Crystal & Case & Method & Shortest molybdenum–carboxyl oxygen bond length [Å] & Longest Mo–O(carboxyl) bond length [Å] & Mo–O(oxo) bond distance [Å] \\
\hline
[MoO$_{2}$(C$_{2}$HO$_{4}$)$_{2}$(C$_{2}$H$_{2}$O$_{4}$)] in aqueous solution & distorted octahedral, singlet, ligand bound by 4 carboxyl O, protonated at carboxyl O ×4; ligand, in any protonation state: oxalate & B3LYP-D4/C-PCM with no outer waters & 1.962 & 2.349 & 1.686 \\